compound, symmetry, system, functional, remark, lattice constant a [Å], lattice constant b [Å], mean distance from the doped site to its 4 nearest neighbours [Å], change in volume per atom [%]
Sr-Pd-Al compound Sr3Pd2Al9, Immm, "Sn incorporated on the Al sublattice (4-fold site), with 3.7% tin", DFT (r2SCAN), "doubtful: the cells may differ in a second way, such as a distortion that only some of them made, so their differences needn't come from the stated change", 4.442, 10.54, 2.833, 1.872